Compound  Symmetry  System  Method  Result
NbVN2  Imm2  +2.4% uniaxial strain along [001], other dimensions held  SevenNet-l3i5 (machine-learned potential)  energy relative to the unstrained cell 6.531 meV/atom; uniaxial stress, positive in tension 8.529 GPa
monoclinic K2Cs2RbF5  C2/m  -  r2SCAN  highest zone-centre vibration of the computed cell 248.6 cm⁻¹; energy of mixing from RbK4F5 and RbCs4F5 in the C2/m structure 16.89 meV/atom